Computed values

When a Zn atom (bonded to 4 O; 1.66 Å from the defect) at an O vacancy (charge +2; the missing O was bonded to 1 In, 1 Ga and 1 Zn; nearest metals Zn at 1.7 Å, In at 2.3 Å, Ga at 2.3 Å, Ga at 3.3 Å and Zn at 3.5 Å) in amorphous InGaZnO4 with a low mass density of 4.75 g cm⁻³ is calculated with LAK on r2SCAN geometries (remark: such values missed their lab check; a learned potential made the glass), the quadrupole coupling C_Q of ⁶⁷Zn is -24.7 MHz.